Relaxed structures from a DFT study of ClF3 adsorbed on hydroxylated wurtzite ZnO(0001), with 5.6 bridging OH per nm²

They can include metastable forms and reference structures, such as a clean host or a free molecule. Learned potentials proposed many of the starting structures, and made any amorphous part.

A slab (ClF3H12O54Zn48), relaxed in r2SCAN+rVV10 with the first 54 atoms held:
118
Lattice="11.174 0 0 -5.587 9.677 0 0 0 33" pbc="T T F"
H 0.863 1.576 5
H 6.45 1.576 5
H 0.863 4.802 5
H 6.45 4.801 5
H 0.863 8.027 5
H 6.45 8.027 5
O 0.86 1.577 5.964
O 6.447 1.577 5.964
O 3.672 3.197 5.997
O 9.259 3.197 5.997
O 0.86 4.803 5.964
O 6.447 4.803 5.964
O -1.915 6.423 5.997
O 3.672 6.423 5.997
O 0.86 8.028 5.964
O 6.447 8.029 5.964
O -1.915 9.648 5.997
O 3.672 9.649 5.997
Zn 4.475 1.585 6.592
Zn 10.062 1.585 6.592
Zn 1.898 3.19 6.626
Zn 7.486 3.19 6.626
Zn -1.112 4.81 6.592
Zn 4.475 4.81 6.592
Zn -3.688 6.416 6.626
Zn 1.899 6.416 6.626
Zn -1.112 8.036 6.592
Zn 4.475 8.036 6.592
Zn -3.688 9.642 6.626
Zn 1.898 9.642 6.626
O 4.606 1.587 8.586
O 10.193 1.587 8.586
O 1.752 3.179 8.559
O 7.339 3.179 8.559
O -0.981 4.812 8.586
O 4.606 4.812 8.586
O 1.752 6.405 8.559
O 7.339 6.405 8.559
O -0.981 8.038 8.586
O 4.606 8.038 8.586
O -3.836 9.63 8.559
O 1.752 9.63 8.559
Zn 3.638 3.2 9.166
Zn 9.225 3.2 9.166
Zn -1.949 6.425 9.166
Zn 3.638 6.425 9.166
Zn -1.949 9.651 9.166
Zn 3.638 9.651 9.166
Zn 0.864 1.565 9.272
Zn 6.451 1.565 9.272
Zn 0.864 4.791 9.272
Zn 6.451 4.79 9.272
Zn 0.864 8.016 9.272
Zn 6.451 8.016 9.272
O 3.584 3.182 11.127
O 9.164 3.175 11.128
O -1.999 6.403 11.135
O 3.575 6.425 11.129
O -1.99 9.612 11.132
O 3.625 9.668 11.13
O 0.889 1.57 11.239
O 6.445 1.568 11.209
O 0.897 4.812 11.235
O 6.446 4.833 11.213
O 0.893 8.046 11.246
O 6.479 8.019 11.225
Zn 4.539 1.565 11.695
Zn -1.027 4.787 11.668
Zn 4.54 4.805 11.694
Zn -1.028 8.006 11.707
Zn 4.567 8.031 11.682
Zn 10.162 1.596 11.755
Zn 7.408 0.002 11.911
Zn 7.323 3.202 11.877
Zn -3.797 9.625 11.949
Zn 1.784 3.184 11.955
Zn 1.786 6.427 11.953
Zn 7.367 6.415 11.975
O 4.499 1.525 13.621
O -1.017 4.717 13.594
O 4.475 4.792 13.615
O 4.53 8.022 13.599
O 10.156 1.653 13.704
O -1.002 7.927 13.658
O 7.253 3.21 13.837
O 7.468 0.071 13.908
O -3.742 9.588 13.941
O 1.786 3.204 13.957
O 7.403 6.392 13.97
O 1.77 6.478 14.011
Zn 9.136 3.196 14.225
Zn 3.704 3.159 14.339
Zn -1.86 6.322 14.338
Zn 3.716 6.423 14.333
Zn -1.845 9.564 14.33
Zn 0.797 8.173 14.397
Zn 3.786 9.655 14.367
Zn 0.732 4.803 14.489
Zn 0.763 1.484 14.594
Zn 6.251 1.606 14.557
Zn 6.226 4.792 14.589
Zn 6.266 7.987 14.613
O 5.275 3.139 15.686
O 5.277 6.365 15.689
O -0.214 9.532 15.659
O 5.341 9.538 15.67
O -0.573 5.745 15.889
F 0.384 2.738 16.165
O -2.088 3.731 16.233
H -1.433 4.521 16.305
H 10.831 0.015 16.626
H 5.199 3.127 16.645
H -0.305 6.3 16.627
H 5.18 6.402 16.645
H -0.253 9.547 16.62
Cl -1.382 2.392 17.188
F 8.305 2.188 17.975
F 10.453 0.91 18.141

A slab (ClF3H12O54Zn48), relaxed in r2SCAN+rVV10 with the first 54 atoms held:
118
Lattice="11.174 0 0 -5.587 9.677 0 0 0 33" pbc="T T F"
H 0.863 1.576 5
H 6.45 1.576 5
H 0.863 4.802 5
H 6.45 4.801 5
H 0.863 8.027 5
H 6.45 8.027 5
O 0.86 1.577 5.964
O 6.447 1.577 5.964
O 3.672 3.197 5.997
O 9.259 3.197 5.997
O 0.86 4.803 5.964
O 6.447 4.803 5.964
O -1.915 6.423 5.997
O 3.672 6.423 5.997
O 0.86 8.028 5.964
O 6.447 8.029 5.964
O -1.915 9.648 5.997
O 3.672 9.649 5.997
Zn 4.475 1.585 6.592
Zn 10.062 1.585 6.592
Zn 1.898 3.19 6.626
Zn 7.486 3.19 6.626
Zn -1.112 4.81 6.592
Zn 4.475 4.81 6.592
Zn -3.688 6.416 6.626
Zn 1.899 6.416 6.626
Zn -1.112 8.036 6.592
Zn 4.475 8.036 6.592
Zn -3.688 9.642 6.626
Zn 1.898 9.642 6.626
O 4.606 1.587 8.586
O 10.193 1.587 8.586
O 1.752 3.179 8.559
O 7.339 3.179 8.559
O -0.981 4.812 8.586
O 4.606 4.812 8.586
O 1.752 6.405 8.559
O 7.339 6.405 8.559
O -0.981 8.038 8.586
O 4.606 8.038 8.586
O -3.836 9.63 8.559
O 1.752 9.63 8.559
Zn 3.638 3.2 9.166
Zn 9.225 3.2 9.166
Zn -1.949 6.425 9.166
Zn 3.638 6.425 9.166
Zn -1.949 9.651 9.166
Zn 3.638 9.651 9.166
Zn 0.864 1.565 9.272
Zn 6.451 1.565 9.272
Zn 0.864 4.791 9.272
Zn 6.451 4.79 9.272
Zn 0.864 8.016 9.272
Zn 6.451 8.016 9.272
O 3.62 3.177 11.116
O 9.206 3.213 11.133
O -2.005 6.437 11.13
O 3.593 6.396 11.136
O -2.011 9.658 11.116
O 3.573 9.659 11.145
O 0.856 1.567 11.203
O 6.489 1.583 11.249
O 0.882 4.79 11.23
O 6.467 4.817 11.227
O 6.434 8.001 11.213
O 0.905 8.026 11.252
Zn 4.564 1.57 11.708
Zn 10.142 1.586 11.743
Zn -1.031 4.836 11.708
Zn 4.562 4.785 11.731
Zn 4.534 8.033 11.704
Zn -1.033 8.052 11.661
Zn 1.807 3.148 11.887
Zn 7.398 3.226 11.913
Zn 1.797 6.387 11.929
Zn -3.845 9.623 11.896
Zn 7.363 6.427 11.968
Zn 1.786 9.649 11.981
O 4.587 1.512 13.643
O 4.424 8.025 13.627
O -1.022 8.125 13.584
O 10.109 1.614 13.669
O 4.523 4.729 13.66
O -1.016 4.927 13.651
O 1.849 3.117 13.84
O -3.882 9.577 13.841
O 7.457 3.293 13.912
O 1.786 6.332 13.984
O 7.389 6.448 13.958
O 1.734 9.661 14.081
Zn -1.814 3.27 14.343
Zn 3.727 6.364 14.336
Zn -1.879 6.527 14.341
Zn -2.014 9.671 14.258
Zn 6.363 1.723 14.427
Zn 3.713 3.09 14.428
Zn 0.78 4.651 14.393
Zn 0.732 7.946 14.409
Zn 3.71 9.674 14.399
Zn 6.279 4.839 14.59
Zn 6.202 8.041 14.582
Zn 0.735 1.537 14.668
O 5.395 3.086 15.684
O -0.24 3.358 15.674
O 5.296 6.394 15.689
O 5.272 9.622 15.692
O -0.563 7.083 15.861
F 2.355 1.664 16.069
O -1.486 9.438 16.244
H -1.21 8.455 16.301
H 5.277 2.931 16.626
H -0.221 3.29 16.633
H 5.218 6.448 16.646
H -0.329 6.529 16.612
H 5.365 9.649 16.657
Cl -3.036 9.66 17.189
F -2.738 8.204 18.028
F 0.949 0.171 18.135

A slab (ClF3H12O54Zn48), relaxed in r2SCAN+rVV10 with the first 54 atoms held:
118
Lattice="11.174 0 0 -5.587 9.677 0 0 0 33" pbc="T T F"
H 0.863 1.576 5
H 6.45 1.576 5
H 0.863 4.802 5
H 6.45 4.801 5
H 0.863 8.027 5
H 6.45 8.027 5
O 0.86 1.577 5.964
O 6.447 1.577 5.964
O 3.672 3.197 5.997
O 9.259 3.197 5.997
O 0.86 4.803 5.964
O 6.447 4.803 5.964
O -1.915 6.423 5.997
O 3.672 6.423 5.997
O 0.86 8.028 5.964
O 6.447 8.029 5.964
O -1.915 9.648 5.997
O 3.672 9.649 5.997
Zn 4.475 1.585 6.592
Zn 10.062 1.585 6.592
Zn 1.898 3.19 6.626
Zn 7.486 3.19 6.626
Zn -1.112 4.81 6.592
Zn 4.475 4.81 6.592
Zn -3.688 6.416 6.626
Zn 1.899 6.416 6.626
Zn -1.112 8.036 6.592
Zn 4.475 8.036 6.592
Zn -3.688 9.642 6.626
Zn 1.898 9.642 6.626
O 4.606 1.587 8.586
O 10.193 1.587 8.586
O 1.752 3.179 8.559
O 7.339 3.179 8.559
O -0.981 4.812 8.586
O 4.606 4.812 8.586
O 1.752 6.405 8.559
O 7.339 6.405 8.559
O -0.981 8.038 8.586
O 4.606 8.038 8.586
O -3.836 9.63 8.559
O 1.752 9.63 8.559
Zn 3.638 3.2 9.166
Zn 9.225 3.2 9.166
Zn -1.949 6.425 9.166
Zn 3.638 6.425 9.166
Zn -1.949 9.651 9.166
Zn 3.638 9.651 9.166
Zn 0.864 1.565 9.272
Zn 6.451 1.565 9.272
Zn 0.864 4.791 9.272
Zn 6.451 4.79 9.272
Zn 0.864 8.016 9.272
Zn 6.451 8.016 9.272
O 3.588 3.184 11.124
O 9.182 3.198 11.137
O -1.976 6.431 11.119
O 3.611 6.377 11.134
O -2.017 9.64 11.115
O 3.573 9.649 11.145
O 0.852 1.597 11.21
O 0.883 4.785 11.22
O 6.471 4.822 11.246
O 0.914 8.019 11.243
O 6.434 8.025 11.208
O 6.491 1.581 11.25
Zn 4.553 1.573 11.657
Zn -1.021 4.812 11.701
Zn 4.556 4.767 11.743
Zn -1.014 8.047 11.668
Zn 4.53 8.024 11.7
Zn 10.138 1.579 11.751
Zn 7.388 3.217 11.931
Zn 1.804 6.372 11.924
Zn 7.395 6.461 11.91
Zn -3.855 9.654 11.895
Zn 1.782 3.172 11.968
Zn 1.784 9.636 11.981
O 4.567 1.508 13.577
O -1.048 4.861 13.625
O 4.444 7.983 13.621
O -0.99 8.108 13.595
O 10.069 1.579 13.675
O 4.577 4.666 13.696
O -3.888 9.637 13.843
O 1.814 3.17 13.93
O 1.841 6.312 13.929
O -3.717 6.538 13.9
O 7.387 3.291 13.986
O 1.725 9.635 14.076
Zn -2.009 9.634 14.184
Zn 3.749 6.323 14.336
Zn -1.815 6.497 14.348
Zn 6.322 1.673 14.418
Zn 3.689 3.057 14.419
Zn -1.846 3.236 14.354
Zn 6.38 4.969 14.403
Zn 0.763 7.901 14.443
Zn 3.695 9.624 14.399
Zn 0.704 4.74 14.568
Zn 6.219 8.08 14.563
Zn 0.685 1.564 14.723
O -0.317 3.292 15.697
O 5.372 6.324 15.658
O -0.255 6.598 15.687
O 5.241 9.562 15.688
O 5.066 2.456 15.888
O 4.124 0.052 16.178
H 4.417 1.015 16.304
F 2.027 1.6 16.336
H 5.334 2.995 16.638
H 5.361 6.407 16.616
H -0.466 6.84 16.595
H 5.362 9.504 16.649
H -0.339 3.273 16.658
Cl -3.006 9.539 17.121
F -2.416 8.026 17.705
F -4.614 9.264 18.057

A slab (ClF3H12O54Zn48), relaxed in r2SCAN+rVV10 with the first 54 atoms held:
118
Lattice="11.174 0 0 -5.587 9.677 0 0 0 33" pbc="T T F"
H 0.863 1.576 5
H 6.45 1.576 5
H 0.863 4.802 5
H 6.45 4.801 5
H 0.863 8.027 5
H 6.45 8.027 5
O 0.86 1.577 5.964
O 6.447 1.577 5.964
O 3.672 3.197 5.997
O 9.259 3.197 5.997
O 0.86 4.803 5.964
O 6.447 4.803 5.964
O -1.915 6.423 5.997
O 3.672 6.423 5.997
O 0.86 8.028 5.964
O 6.447 8.029 5.964
O -1.915 9.648 5.997
O 3.672 9.649 5.997
Zn 4.475 1.585 6.592
Zn 10.062 1.585 6.592
Zn 1.898 3.19 6.626
Zn 7.486 3.19 6.626
Zn -1.112 4.81 6.592
Zn 4.475 4.81 6.592
Zn -3.688 6.416 6.626
Zn 1.899 6.416 6.626
Zn -1.112 8.036 6.592
Zn 4.475 8.036 6.592
Zn -3.688 9.642 6.626
Zn 1.898 9.642 6.626
O 4.606 1.587 8.586
O 10.193 1.587 8.586
O 1.752 3.179 8.559
O 7.339 3.179 8.559
O -0.981 4.812 8.586
O 4.606 4.812 8.586
O 1.752 6.405 8.559
O 7.339 6.405 8.559
O -0.981 8.038 8.586
O 4.606 8.038 8.586
O -3.836 9.63 8.559
O 1.752 9.63 8.559
Zn 3.638 3.2 9.166
Zn 9.225 3.2 9.166
Zn -1.949 6.425 9.166
Zn 3.638 6.425 9.166
Zn -1.949 9.651 9.166
Zn 3.638 9.651 9.166
Zn 0.864 1.565 9.272
Zn 6.451 1.565 9.272
Zn 0.864 4.791 9.272
Zn 6.451 4.79 9.272
Zn 0.864 8.016 9.272
Zn 6.451 8.016 9.272
O 3.552 3.192 11.13
O 9.176 3.191 11.13
O -2.015 6.422 11.116
O 3.598 6.431 11.134
O -1.954 9.643 11.137
O 3.617 9.655 11.131
O 0.888 1.597 11.239
O 6.467 1.571 11.223
O 0.884 4.799 11.23
O 6.455 4.786 11.225
O 0.898 8.024 11.219
O 6.471 7.997 11.244
Zn -3.803 9.636 11.571
Zn 4.569 1.625 11.712
Zn -1.032 4.813 11.7
Zn 4.54 4.797 11.709
Zn -1.002 7.991 11.7
Zn 10.139 1.594 11.757
Zn 4.541 8.037 11.751
Zn 1.798 9.639 11.944
Zn 1.773 3.216 12.042
Zn 7.369 3.181 11.954
Zn 1.786 6.409 11.959
Zn 7.382 6.361 11.986
O 4.484 1.6 13.628
O -1.083 4.849 13.612
O 4.489 4.793 13.629
O -1.059 8.017 13.61
O 10.189 1.621 13.666
O 4.59 8.068 13.673
O 7.366 3.163 13.95
O 1.814 9.648 13.912
O 1.739 3.218 14.02
O 7.369 6.34 13.955
O 1.805 6.439 13.951
Zn 9.273 3.23 14.319
Zn 3.707 6.435 14.327
Zn -1.747 9.635 14.345
Zn 9.285 0.013 14.382
Zn 3.646 3.193 14.422
Zn -1.902 6.443 14.419
Zn 6.266 1.578 14.591
Zn 6.227 4.749 14.587
Zn 0.641 4.855 14.605
Zn 0.706 8.035 14.59
Zn 6.252 7.855 14.714
O -3.691 9.479 14.799
Zn 0.552 1.736 14.959
O 5.263 3.19 15.704
O 5.244 6.389 15.734
O -0.277 6.456 15.699
O -0.145 9.656 15.698
O -0.454 3.352 15.78
O 10.576 0.134 15.867
F 2.019 1.72 16.514
F -3.046 7.698 16.52
H -0.438 6.501 16.646
Cl -3.272 9.505 16.609
H -0.362 9.661 16.636
H 5.135 3.175 16.657
H -0.572 3.39 16.733
H 5.166 6.435 16.69
H 10.332 0.197 16.793
F -2.757 9.526 18.358

A slab (ClF3H12O54Zn48), relaxed in r2SCAN+rVV10 with the first 54 atoms held:
118
Lattice="11.174 0 0 -5.587 9.677 0 0 0 33" pbc="T T F"
H 0.863 1.576 5
H 6.45 1.576 5
H 0.863 4.802 5
H 6.45 4.801 5
H 0.863 8.027 5
H 6.45 8.027 5
O 0.86 1.577 5.964
O 6.447 1.577 5.964
O 3.672 3.197 5.997
O 9.259 3.197 5.997
O 0.86 4.803 5.964
O 6.447 4.803 5.964
O -1.915 6.423 5.997
O 3.672 6.423 5.997
O 0.86 8.028 5.964
O 6.447 8.029 5.964
O -1.915 9.648 5.997
O 3.672 9.649 5.997
Zn 4.475 1.585 6.592
Zn 10.062 1.585 6.592
Zn 1.898 3.19 6.626
Zn 7.486 3.19 6.626
Zn -1.112 4.81 6.592
Zn 4.475 4.81 6.592
Zn -3.688 6.416 6.626
Zn 1.899 6.416 6.626
Zn -1.112 8.036 6.592
Zn 4.475 8.036 6.592
Zn -3.688 9.642 6.626
Zn 1.898 9.642 6.626
O 4.606 1.587 8.586
O 10.193 1.587 8.586
O 1.752 3.179 8.559
O 7.339 3.179 8.559
O -0.981 4.812 8.586
O 4.606 4.812 8.586
O 1.752 6.405 8.559
O 7.339 6.405 8.559
O -0.981 8.038 8.586
O 4.606 8.038 8.586
O -3.836 9.63 8.559
O 1.752 9.63 8.559
Zn 3.638 3.2 9.166
Zn 9.225 3.2 9.166
Zn -1.949 6.425 9.166
Zn 3.638 6.425 9.166
Zn -1.949 9.651 9.166
Zn 3.638 9.651 9.166
Zn 0.864 1.565 9.272
Zn 6.451 1.565 9.272
Zn 0.864 4.791 9.272
Zn 6.451 4.79 9.272
Zn 0.864 8.016 9.272
Zn 6.451 8.016 9.272
O 3.591 3.156 11.122
O 9.228 3.225 11.137
O 3.612 6.373 11.123
O -1.994 9.622 11.136
O 3.602 9.65 11.127
O 0.884 1.576 11.195
O 6.487 1.616 11.227
O 0.876 4.793 11.241
O 6.442 4.801 11.22
O -1.977 6.427 11.174
O 6.438 7.989 11.196
O 0.865 8.061 11.266
Zn 4.564 1.565 11.7
Zn 10.168 1.589 11.714
Zn 4.543 8.013 11.687
Zn 4.544 4.748 11.761
Zn -1.017 4.822 11.8
Zn -1.051 8.044 11.797
Zn 7.395 0.018 11.91
Zn 1.795 3.155 11.944
Zn 7.418 3.239 11.908
Zn 1.804 6.414 11.855
Zn 7.349 6.406 11.93
Zn -3.851 9.616 11.864
O 4.63 1.453 13.625
O 10.194 1.567 13.625
O 4.439 7.97 13.603
O 4.46 4.631 13.688
O -0.975 4.877 13.778
O -1.041 8.089 13.801
O -3.935 9.513 13.795
O 1.775 3.143 13.912
O 7.506 3.308 13.887
O 7.313 6.391 13.905
O 1.822 6.468 13.867
O 7.413 0.093 13.96
Zn 3.496 0.031 14.279
Zn 3.732 6.317 14.322
Zn 0.852 8.106 14.27
Zn 3.777 9.647 14.319
Zn 6.399 1.756 14.388
Zn -1.775 3.173 14.396
Zn 0.905 4.809 14.378
Zn -1.986 6.441 14.352
Zn 3.677 2.967 14.522
Zn 6.203 7.97 14.548
Zn 6.244 4.778 14.593
Zn 0.784 1.495 14.698
F 2.801 1.364 15.706
O 5.462 3.054 15.685
O 5.271 6.33 15.69
O 5.292 9.513 15.713
O -0.564 2.812 15.972
F -1.622 6.68 16.317
O 0.673 4.955 16.395
O 0.644 8.031 16.355
H 0.154 4.079 16.455
H -0.907 2.222 16.649
H 5.395 2.835 16.62
H 0.012 5.648 16.562
H 5.138 6.285 16.641
H 5.186 9.381 16.659
Cl -0.705 8.514 16.876
F 5.315 0.428 17.397

A slab (ClF3H12O54Zn48), relaxed in r2SCAN+rVV10 with the first 54 atoms held:
118
Lattice="11.174 0 0 -5.587 9.677 0 0 0 33" pbc="T T F"
H 0.863 1.576 5
H 6.45 1.576 5
H 0.863 4.802 5
H 6.45 4.801 5
H 0.863 8.027 5
H 6.45 8.027 5
O 0.86 1.577 5.964
O 6.447 1.577 5.964
O 3.672 3.197 5.997
O 9.259 3.197 5.997
O 0.86 4.803 5.964
O 6.447 4.803 5.964
O -1.915 6.423 5.997
O 3.672 6.423 5.997
O 0.86 8.028 5.964
O 6.447 8.029 5.964
O -1.915 9.648 5.997
O 3.672 9.649 5.997
Zn 4.475 1.585 6.592
Zn 10.062 1.585 6.592
Zn 1.898 3.19 6.626
Zn 7.486 3.19 6.626
Zn -1.112 4.81 6.592
Zn 4.475 4.81 6.592
Zn -3.688 6.416 6.626
Zn 1.899 6.416 6.626
Zn -1.112 8.036 6.592
Zn 4.475 8.036 6.592
Zn -3.688 9.642 6.626
Zn 1.898 9.642 6.626
O 4.606 1.587 8.586
O 10.193 1.587 8.586
O 1.752 3.179 8.559
O 7.339 3.179 8.559
O -0.981 4.812 8.586
O 4.606 4.812 8.586
O 1.752 6.405 8.559
O 7.339 6.405 8.559
O -0.981 8.038 8.586
O 4.606 8.038 8.586
O -3.836 9.63 8.559
O 1.752 9.63 8.559
Zn 3.638 3.2 9.166
Zn 9.225 3.2 9.166
Zn -1.949 6.425 9.166
Zn 3.638 6.425 9.166
Zn -1.949 9.651 9.166
Zn 3.638 9.651 9.166
Zn 0.864 1.565 9.272
Zn 6.451 1.565 9.272
Zn 0.864 4.791 9.272
Zn 6.451 4.79 9.272
Zn 0.864 8.016 9.272
Zn 6.451 8.016 9.272
O 9.207 0.009 11.134
O 3.609 3.148 11.126
O 9.21 3.211 11.135
O 3.588 6.395 11.134
O -2 6.478 11.149
O -1.956 9.635 11.146
O 0.876 1.562 11.211
O 6.492 1.607 11.218
O 0.891 4.777 11.227
O 6.442 4.782 11.214
O 6.41 7.988 11.189
O 0.87 8.027 11.277
Zn -1.033 4.846 11.668
Zn 4.542 4.768 11.741
Zn 4.52 8.033 11.707
Zn 4.596 1.575 11.755
Zn 10.166 1.611 11.772
Zn -1.034 8.05 11.834
Zn -3.818 9.59 11.813
Zn 7.397 0.005 11.902
Zn 1.812 3.148 11.918
Zn 7.4 3.218 11.94
Zn 1.791 6.385 11.914
Zn 7.328 6.401 11.902
O -1.019 4.975 13.593
O 4.397 8.039 13.628
O 4.688 1.49 13.689
O -0.945 1.686 13.723
O 4.437 4.701 13.658
O -3.854 9.436 13.745
O 7.43 0.047 13.892
O 1.796 3.103 13.899
O 7.495 3.301 13.917
O 7.258 6.391 13.861
O -1.019 8.09 13.866
O 1.758 6.347 13.966
Zn 3.562 0.047 14.315
Zn -1.783 3.32 14.348
Zn 3.701 6.361 14.332
Zn -2.042 6.471 14.299
Zn 0.89 8.068 14.305
Zn 9.343 0.056 14.361
Zn 0.756 4.68 14.375
Zn 0.911 1.393 14.532
Zn 3.702 3.025 14.51
Zn 6.181 7.976 14.533
Zn 6.451 1.742 14.55
Zn 6.218 4.812 14.589
F 2.79 1.339 15.707
O 5.365 3.265 15.696
O 5.245 6.442 15.687
O 5.37 9.675 15.671
O -0.469 3.908 15.87
O -1.93 6.02 16.285
H -1.306 5.24 16.351
O 0.894 8.155 16.393
F 6.936 1.037 16.458
H -0.153 3.305 16.549
H 5.42 3.131 16.645
H 5.145 6.441 16.642
H 5.322 9.64 16.63
H -1.609 6.75 16.842
Cl 0.059 9.313 16.944
F -1.37 8.351 17.516

A slab (H12O54Zn48), relaxed in r2SCAN+rVV10 with the first 54 atoms held:
114
Lattice="11.174 0 0 -5.587 9.677 0 0 0 29" pbc="T T F"
H 0.863 1.576 5
H 6.45 1.576 5
H 0.863 4.802 5
H 6.45 4.801 5
H 0.863 8.027 5
H 6.45 8.027 5
O 0.86 1.577 5.964
O 6.447 1.577 5.964
O 3.672 3.197 5.997
O 9.259 3.197 5.997
O 0.86 4.803 5.964
O 6.447 4.803 5.964
O -1.915 6.423 5.997
O 3.672 6.423 5.997
O 0.86 8.028 5.964
O 6.447 8.029 5.964
O -1.915 9.648 5.997
O 3.672 9.649 5.997
Zn 4.475 1.585 6.592
Zn 10.062 1.585 6.592
Zn 1.898 3.19 6.626
Zn 7.486 3.19 6.626
Zn -1.112 4.81 6.592
Zn 4.475 4.81 6.592
Zn -3.688 6.416 6.626
Zn 1.899 6.416 6.626
Zn -1.112 8.036 6.592
Zn 4.475 8.036 6.592
Zn -3.688 9.642 6.626
Zn 1.898 9.642 6.626
O 4.606 1.587 8.586
O 10.193 1.587 8.586
O 1.752 3.179 8.559
O 7.339 3.179 8.559
O -0.981 4.812 8.586
O 4.606 4.812 8.586
O 1.752 6.405 8.559
O 7.339 6.405 8.559
O -0.981 8.038 8.586
O 4.606 8.038 8.586
O -3.836 9.63 8.559
O 1.752 9.63 8.559
Zn 3.638 3.2 9.166
Zn 9.225 3.2 9.166
Zn -1.949 6.425 9.166
Zn 3.638 6.425 9.166
Zn -1.949 9.651 9.166
Zn 3.638 9.651 9.166
Zn 0.864 1.565 9.272
Zn 6.451 1.565 9.272
Zn 0.864 4.791 9.272
Zn 6.451 4.79 9.272
Zn 0.864 8.016 9.272
Zn 6.451 8.016 9.272
O 3.612 3.166 11.13
O 9.2 3.208 11.128
O -2.025 6.404 11.104
O 3.561 6.414 11.144
O -1.996 9.629 11.12
O 3.594 9.654 11.132
O 0.892 1.551 11.225
O 6.478 1.598 11.233
O 0.895 4.8 11.247
O 6.447 4.808 11.219
O 0.898 8.034 11.24
O 6.452 8.039 11.224
Zn 4.562 1.544 11.707
Zn 10.156 1.588 11.69
Zn -1.032 4.837 11.71
Zn 4.543 4.803 11.698
Zn -1.041 8.004 11.67
Zn 4.547 8.027 11.695
Zn 1.8 3.158 11.906
Zn 7.391 3.225 11.917
Zn 7.355 6.423 11.933
Zn 1.791 9.662 11.929
Zn 1.764 6.421 11.984
Zn -3.785 9.621 11.972
O 4.572 1.461 13.644
O 10.143 1.617 13.623
O 4.473 4.773 13.63
O -1.029 4.887 13.636
O -1.047 7.907 13.565
O 4.465 8.024 13.625
O 1.846 3.106 13.907
O 7.439 3.281 13.915
O 7.287 6.424 13.895
O 7.391 0.056 13.956
O -3.75 9.6 13.964
O 1.718 6.42 14.074
Zn 9.313 0.002 14.319
Zn 3.753 3.098 14.3
Zn -1.823 3.253 14.315
Zn 6.35 1.689 14.445
Zn 0.742 4.691 14.426
Zn -1.993 6.422 14.444
Zn 3.678 6.401 14.356
Zn -1.83 9.51 14.403
Zn 0.682 8.132 14.473
Zn 0.72 1.527 14.557
Zn 6.24 4.835 14.551
Zn 6.24 8.021 14.559
O 5.359 3.104 15.654
O -0.215 3.283 15.669
O 5.245 6.395 15.705
O 5.302 9.655 15.677
O -0.412 9.195 15.819
O -1.425 6.636 16.253
H -0.778 8.458 16.347
H 5.259 2.957 16.599
H -0.336 3.484 16.601
H 5.201 9.667 16.633
H 5.134 6.374 16.659
H -1.968 6.212 16.921
